First-principles data

Within r²SCAN, an In atom (bonded to 5 O; 2.80 Å from the defect) at an O vacancy (charge 0; the missing O was bonded to 2 In, 1 Ga and 1 Zn; nearest metals Ga at 1.5 Å, Zn at 2.2 Å, In at 2.3 Å, In at 2.8 Å and Ga at 3.3 Å) in a-InGaZnO4 (cooling rate 270 K/ps) (remark: such values missed their lab check, which had only other elements; a learned potential made the glass; the sign means little, as η is near 1) is found to have a QCC C_Q for In-115 of -291 MHz and a quadrupole asymmetry parameter η of 0.92.